{"formula": "monoclinic HfO2 with a fluorinated (001) face carrying bridging fluorine at an areal density of 7.6 nm⁻²", "case": "surface Hf atom (bonded to 4 O and 2 F, and to F of the adsorbate; 1.0 Å below the adsorbate-free surface's top heavy atom) beside reacted MoF6 (split into F5Mo (on Hf and O) and F (on Hf)), areal coverage of 0.95 per square nanometer", "xc": "r²SCAN+rVV10", "remark": "one of several forms of this termination; the surface is metastable, as it has a lower form; other products may be lower", "length of the shortest hafnium–oxygen bond [Å]": 1.93, "longest Hf-O bond distance [Å]": 2.26, "length of the shortest hafnium–fluorine bond [Å]": 2.08, "longest Hf-F bond distance [Å]": 2.17, "d(Hf–F_ads) [Å]": 2.18}
{"formula": "dissociation of adsorbed CH3CC into CH2CC* and H* on Si-terminated Mo5Si3(110)", "xc": "r²SCAN+rVV10//rev-vdW-DF2", "remark": "the same calculation in rev-vdW-DF2 missed its lab check; the barrier may be too low, as DFT didn't follow the whole path", "intrinsic activation energy of the surface step, from the adsorbed reactant [eV]": 1.42}
{"formula": "surface reaction CH3CHCH2* → CH2CHCH2* + H* over PtSi(011), Si-terminated, axes b < a < c, with a preadsorbed Si density of 15.8 per nm²", "case": "cell cross-section 1.58 nm^2", "xc": "optB88-vdW//rev-vdW-DF2", "remark": "the same calculation in rev-vdW-DF2 missed its lab check on clean surfaces' barriers; the barrier may be too high, as the path starts above the reactants' lowest state; the surface itself rearranges; the search may have missed a lower arrangement of the layer", "transition-state level on the energy profile, with the gas-phase reactant as zero [eV]": -0.03}
{"formula": "NiAl (CsCl structure) Σ3 (111)[1-10] STGB containing Sn substituted for Ni", "case": "solute coverage of 3.52 nm⁻²", "xc": "r²SCAN + Landauer transport", "remark": "this method missed its lab check on pure metals' clean boundaries; may not be converged", "added area-specific resistance vs. the undoped boundary [fΩ m²]": 0.419, "area-specific resistance [fΩ m²]": 1.12, "R̄ [%]": 54.7, "specific Landauer conductance (per unit area) [×10¹⁵ S/m²]": 0.4894}
{"formula": "polar Pca2_1 Hf0.5Zr0.5O2(001) slab between the (110) faces of two molybdenum electrodes shorted together", "case": "8 cation planes, ordered alloy, bcc Mo strained to fit the film, single-domain abrupt model, P vs cubic fluorite, top-interface electrode layer of Nb instead of Mo", "xc": "PBEsol with a finer k-mesh on r²SCAN+rVV10 geometries", "remark": "not checked against measurements", "energy of the up-polarized state relative to the down-polarized state [J/m²]": 0.37}
{"formula": "amorphous Ta2O5 surface at a coverage of 4.7 OH per nm²", "case": "C atom (in C3H7AlO; bonded to 3 H and C; 1.6 Å above the adsorbate-free surface's top heavy atom) of the adsorbed product of the step O-H* + O-AlMe(OiPr)* → (O)2Al(OiPr)* + CH4 (earlier: AlMe2(OiPr) monomer binds at O-H and loses Me as CH4), areal coverage of 0.79 per square nanometer", "xc": "HSE06 ΔSCF on r²SCAN+rVV10 geometries", "remark": "its lab check passed, but had no case like this; one small patch, and a learned potential made the glass; the surface is metastable, as it has a lower form; the product may have lower forms", "C 1s core-level binding energy (CLBE, from the surface's pre-adsorption vacuum level, aligned to one measured peak) [eV]": 289.78}
{"formula": "polar Pca2₁ HfO2 containing Sc on 12.5% of cation sites together with compensating O-site vacancies on 3.12% of O sites", "case": "(111) layer under equibiaxial strain of -2%, one Hf28Sc4O62 special quasi-random cell, domain-wall-free switching through Pbcm with oxygen displaced across the cation layers", "xc": "LDA", "remark": "not checked against measurements; includes an atom's hop to another site", "energy barrier to polarisation reversal, ΔEb [meV per formula unit]": 158.9, "ΔE(reversed − initial), same dopant site occupancy [meV per formula unit]": 6.3, "switched charge density along c divided by two (Ps) [μC/cm2]": 72.7}
{"formula": "bare Ru(10-10) following fluorine adsorption, 6.5 × 10¹⁴ cm⁻² F added", "case": "0.92 nm^2 surface supercell", "xc": "r²SCAN+rVV10", "remark": "from a provisional projection; its electronic state is in doubt; r2SCAN+rVV10's magnetism here may be an artefact", "average back-bond ICOHP to Ru before surface modification (bonds that stay intact, surface Ru that receives 1 added F) [eV]": -1.64, "mean ICOHP of the intact Ru–Ru back bonds after modification, for surface Ru bonded to 1 added F [eV]": -1.59}
{"formula": "isolated Pb atom on H–Si(111) with one H bonded to every outermost Si atom", "xc": "rev-vdW-DF2", "remark": "the same calculation in r2SCAN+rVV10 missed its lab check on metal adatoms; it has partly or wholly broken a bond of the surface", "adsorption energy referenced to the isolated gas-phase atom (negative if bound) [eV]": -1.387}
{"formula": "the aqueous equilibrium [Ag(NO3)(H2O)3] + NO3⁻ ⇌ [Ag(NO3)2(H2O)2]⁻ + H2O", "case": "ligand, in any protonation state: nitrate", "xc": "ωB97M-V/SMD//B3LYP-D4 with 12 explicit outer waters", "remark": "this method missed its lab check; the method's mean absolute error on like measurements is 2.5 log units", "binding constant expressed as log10 K at 25 °C": -1.6, "ΔG°_rxn(25 °C) [kJ/mol]": 9.0}
{"formula": "ZnTe (F-43m) at 6.25% In occupancy of the Zn site (1.1×10²¹ In atoms per cm³)", "case": "ordered neutral dopants, lattice constants fixed at pristine r2SCAN+rVV10 values", "xc": "r2SCAN", "remark": "not checked against measurements", "average linear lattice strain if the cell were allowed to relax [%]": 0.823, "linear lattice strain per unit dopant concentration [Å^3]": 7.40, "calculated lattice-strain component of ΔEg upon doping [eV]": -0.127}
{"formula": "bulk solid ZrF4", "sg": "C2/c", "case": "etch reaction ZrF4(s) + 3 Hacnac(g) → ZrF(acnac)3(g) + 3 HF(g) (acnac = 4-iminopent-2-en-2-olate)", "xc": "RPBE//r²SCAN+rVV10", "remark": "only r2SCAN+rVV10 has a lab check's verdict", "energy change of the overall reaction per etched atom [eV]": 2.04}
{"formula": "amorphous In-Ga-O with In:Ga = 1:2", "case": "O atom (bonded to 1 In and 2 Ga at 1.84 to 2.12 Å) (the higher in coupling of 2 such), defect-free quenched configuration #4", "xc": "LAK on r²SCAN geometries", "remark": "such values missed their lab check; a learned potential made the glass; the sign means little, as η is near 1", "¹⁷O quadrupolar coupling constant C_Q [MHz]": -4.50}
{"formula": "amorphous In-Ga-Zn oxide (In:Ga:Zn = 1:2:1)", "case": "Ga atom (bonded to 4 O; 3.70 Å from the defect) at an O vacancy holding one H (charge -1; as H on metal; the missing O was bonded to 1 In, 1 Ga and 1 Zn; nearest metals In at 1.6 Å, Zn at 1.9 Å, Ga at 2.1 Å, Ga at 3.1 Å and Ga at 3.3 Å)", "xc": "HSE06 on r²SCAN geometries", "remark": "such values missed their lab check; a learned potential made the glass; it may ionize in a larger cell; metals trap two of the electrons, and in HSE06 such forms are almost never as stable as charge +1; includes a lasting rearrangement of the glass", "nuclear quadrupole coupling constant C_Q of ⁷¹Ga [MHz]": 15.8}
{"formula": "Cl (one atom) on suspended graphene containing a divacancy", "xc": "r²SCAN+rVV10", "remark": "bonds of the sheet break open", "ZPE correction to the sheet-crossing activation energy from the adsorbed state [eV]": 0.02}
{"formula": "hydroxylated m-ZrO2(-111) slab with 4.5 bridge-bonded OH per nm² of surface", "case": "surface Zr atom (bonded to 6 O; 1.4 Å below the adsorbate-free surface's top heavy atom) beside intact adsorbed EtCOOH, areal coverage of 0.75 per square nanometer", "xc": "PBEsol ΔSCF on r²SCAN+rVV10 geometries", "remark": "its lab check passed, but had no case like this; at best metastable, as a reacted form is lower; a bond of the surface opens; less sure for a transition metal in a compound", "Zr 3d5/2 BE shift from the substrate signal [eV]": 0.29}
{"formula": "alpha-Al2O3", "sg": "R-3c, rhombohedral", "case": "pair made of Hf on the Al site and Ca on the Al site (HfAl–CaAl), charge +2, spin 1, about C1 symmetry, nucleus: O with 3 Al at 1.86 to 1.93 Å and 1 Ca at 2.14 Å, 2.14 Å from the atom with the most spin", "xc": "HSE06", "¹⁷O principal hyperfine coupling constant (smallest in magnitude) [MHz]": 0.07, "oxygen-17 hyperfine interaction tensor eigenvalue with the middle absolute value [MHz]": 0.27, "largest-magnitude principal value of the ¹⁷O hyperfine tensor [MHz]": -98.9, "core contribution to the ¹⁷O Fermi contact term [MHz]": 27.5}
{"formula": "hydroxylated α-cristobalite SiO2(101) (single silanols, 4.9 OH/nm²)", "case": "reaction Al-O-H* + Sn(NMe2)4 → Al-O-Sn(NMe2)3* + HNMe2 (next cycle's ligand exchange; following O-H* + AlMe3 → O-AlMe2* + CH4 and then O-AlMe2* + H2O → O-AlMe(OH)* + CH4 and then O-AlMe(OH)* + H2O → O-Al(OH)2* + CH4; the grafted Al is bonded to one O and one OH of the surface), slab area 1.63 nm² per cell", "xc": "HSE06-D3(BJ)//r²SCAN+rVV10 with a ωB97M-V cluster correction", "remark": "r2SCAN+rVV10 missed its lab check on barriers; a barrierless path may exist; a lower path may exist; the starting surface has a lower form", "E(TS) − E(adsorbed reactants) [eV]": 0.37, "TS energy relative to isolated reactants [eV]": -1.29, "backward activation energy from the adsorbed product complex [eV]": 0.70, "overall energy barrier including desorption (largest rise from any state to a subsequent one) [eV]": 0.73}
{"formula": "cubic ordered Ga0.875Al0.125As", "sg": "F-43m, cubic", "case": "Ag in an interstitial position (Ag_i), ordered phase of the alloy", "xc": "DD-RSH-CAM", "remark": "a lower state may be missing; this method missed its lab check", "most positive stable charge [e]": 1, "lowest stable charge state [e]": 0.00}
{"formula": "gas-phase dissociative ionization e⁻ + Hf(OMe)4(OMe2) → Hf(OMe)4⁺ + Me2O + 2 e⁻", "xc": "ωB97M-V//ωB97X-D3(BJ)", "remark": "not checked against measurements", "thermochemical threshold Eth(0 K) [eV]": 9.63}
{"formula": "clean (2×2)-reconstructed InN(0001) with indium adatoms", "case": "reaction N2H4(g) → NH2* + NH2* (dissociative adsorption; NH2 goes to the In rest atom and NH2 to the In adatom) at an adatom and the nearest rest atom (bare In and bare In), periodic surface cell, 1.30 nm²", "xc": "r²SCAN+rVV10", "remark": "not checked against measurements", "reactant adsorption energy (negative if bound) [eV]": -1.92, "E(product) − E(separated reactants) [eV]": -3.74}
{"formula": "an As vacancy near the interface of Al2O3 on As-terminated GaAs(001)", "case": "9.4 Å into the GaAs from interface 1, the upper As-terminated (001) face of GaAs against Al2O3, at a site bonded to 4 Ga", "xc": "HSE06", "remark": "one site in one model; the defect moves or rebonds away from this site; not converged with the cell's size; this method missed its lab check; includes rebonding", "ΔQ (-1/-3) [amu^½ Å]": 22.4}
{"formula": "pristine Al(111)", "case": "surface Al atom (bonded to 9 Al, and to O of the adsorbate; 0.1 Å above the adsorbate-free surface's top heavy atom) beside reacted RuO4 (split into O3Ru (on Al) and O (on Al)), areal coverage of 0.91 per square nanometer", "xc": "RPBE ΔSCF on r²SCAN+rVV10 geometries", "remark": "its lab check passed, but had no case like this; other products may be lower", "Al 2p3/2 binding energy (referenced to the Fermi level, calibrated to one measured line) [eV]": 73.17, "Al 2p3/2 BE shift from the substrate signal [eV]": 0.52}
{"formula": "reaction Ni(CH2CHCH2)* → Ni* + CH2CHCH2* on Si-terminated NiSi2(111) precovered with 15.6 Ni per nm²", "case": "cell cross-section 1.15 nm^2", "xc": "r²SCAN+rVV10//rev-vdW-DF2", "remark": "this method puts whole depositions too far uphill", "energy of reaction with all species adsorbed separately [eV]": 0.58}
{"formula": "hafnon (HfSiO4)", "case": "pair made of an O vacancy and Ti on the Hf site (VO–TiHf), charge 0, atom: O with 1 Si at 1.66 Å, 1 Ti at 2.06 Å and 1 Hf at 2.22 Å, 2.1 Å from the defect", "xc": "PBEsol ΔSCF on r²SCAN geometries", "remark": "such values missed their lab check", "O 1s core-electron binding energy shift (ΔCEBE) relative to the pristine lattice [eV]": 0.04}
{"formula": "reaction CH2CHCO* + O* → CHCHCO* + OH* on the Ni(111) surface", "xc": "harmonic transition-state theory on rev-vdW-DF2", "remark": "this method missed its lab check on barriers", "log10 of the forward reaction rate per site in s⁻¹ at unit coverages and 200 °C": 1.7, "log10 of the forward reaction rate per site in s⁻¹ at unit coverages and 300 °C": 3.7, "log10 of the forward reaction rate per site in s⁻¹ at unit coverages and 400 °C": 5.2, "log10 of the backward rate constant in site⁻¹ s⁻¹ at 300 °C and unit coverages": 3.8}
{"formula": "hydroxylated bixbyite In2O3(111) with 3.4×10¹⁴ cm⁻² bridging OH groups", "case": "reaction O-H* + SiH2(NEt2)2 → O-SiH2(NEt2)* + HNEt2 (first ligand exchange), periodic surface cell, 1.78 nm²", "xc": "rev-vdW-DF2//r²SCAN+rVV10", "remark": "r2SCAN+rVV10 missed its lab check on barriers; no saddle was found; the barrier from the intact adsorbed state is unknown", "overall energy barrier including desorption (largest rise from any state to a later one) [eV]": 0.24}
{"formula": "vacuum-separated HfO2 (100) slab containing 6 cation planes and constructed from the non-centrosymmetric orthorhombic structure (space group Pca2_1)", "case": "polar axis c, 1×2 cell, bare, 2 Gd for Hf and 1 O vacancy per 51 Å² cell, dopants in the middle layers", "xc": "r²SCAN+rVV10", "remark": "not checked against measurements; the doped film is only metastable", "average bond-vector distortion on doping, cation layer 1 from the surface, two-face average [Å]": 0.17, "average bond-vector distortion on doping, cation layer 2 from the surface, two-face average [Å]": 0.21, "average bond-vector distortion on doping, cation layer 3 from the surface, two-face average [Å]": 0.23}
{"formula": "polar Pca2₁ ZrO2 containing Y on 12.5% of cation sites together with compensating O-site vacancies on 3.12% of O sites", "case": "-2% biaxial strain relative to the polar phase's (001) plane, lowest-energy orientation for this phase, one Zr28Y4O62 SQS cell", "xc": "r²SCAN+rVV10", "mean Bader charge on Y atoms [e]": 2.25, "mean Bader charge on Zr atoms [e]": 2.67, "mean Bader charge on O atoms [e]": -1.35}
{"formula": "amorphous Ga-Zn-O with Ga:Zn = 1:1", "case": "Ga atom (with a share of the trapped electrons; neighbours O at 1.92, 1.92 and 2.07 Å; nearest metal Zn at 2.36 Å; 3.43 Å from the defect) at interstitial H (charge -1; as a hydroxyl; nearest metals Ga at 2.4 Å, Zn at 2.5 Å, Zn at 2.5 Å, Ga at 2.8 Å and Ga at 3.0 Å)", "xc": "HSE06 ΔSCF on r²SCAN geometries", "remark": "not checked against measurements; a learned potential made the glass; metals trap two of the electrons; without the cell's charged background, about 0.2 eV higher per unit of positive charge", "ΔBE(Ga 2p) relative to the Ga mean in the defect-free film [eV]": -0.69}
{"formula": "bare AlN(10-10) surface", "case": "gain peak (mostly the rock of CH3 bonded to N; the highest in wavenumber of 3 such) in the infrared difference spectrum (after less before, reacting groups only, field normal to the surface, 20 cm-1 line width) of the step Hf(NMe2)4 → Hf(NMe2)3* + NMe2*, supercell cross-section 0.9 nm²", "xc": "r²SCAN+rVV10", "remark": "the product may have lower forms", "ω_harm [cm⁻¹]": 1275}
{"formula": "amorphous In-Zn-O with In:Zn = 1:5", "case": "Zn atom (bonded to 4 O; 3.85 Å from the defect) (the lower in coupling of 2 such) at two interstitial H from a split H2 (charge 0; as one H on metal and a hydroxyl; the metals nearest to either H are Zn at 1.6 Å, Zn at 2.4 Å, Zn at 2.5 Å, In at 2.6 Å and In at 2.7 Å)", "xc": "LAK on r²SCAN geometries", "remark": "such values missed their lab check; a learned potential made the glass; includes a lasting rearrangement of the glass", "C_Q (e²qQ/h) of ⁶⁷Zn [MHz]": 19.7}